First-principles data

formula; symmetry; system; method; net magnetization [Bohr magnetons per atom]
1T-VS2; P-3m1; +2.25% shear strain between [11-20] and [0001]; r²SCAN+D3(BJ); 0.3